{"formula": "YGaTeO6", "sg": "P312", "xc": "r2SCAN", "magnetic moment per atom [μ_B/atom]": 0.00}
{"formula": "AgTcO4", "sg": "Pmn21", "xc": "r2SCAN", "magnetic moment per atom [μ_B/atom]": 0.00}
{"formula": "cubic Mg₂AuIn", "sg": "F4̄3m", "xc": "r2SCAN", "magnetic moment per atom [μ_B/atom]": 0.00}
{"formula": "ZnPt(CN)4", "sg": "Pccm", "xc": "r2SCAN", "magnetic moment per atom [μ_B/atom]": 0.00}